{"compound": "SrSiH₆", "space_group": "R3̄, rhombohedral", "method": "G0W0 with spin-orbit coupling", "calculated E_gap [eV]": 4.29}